With DFT-PBEsol, we obtain for N4 Sc2 Ti3 (P-3m1) a mean atomic volume of 11.0 Å³ per atom.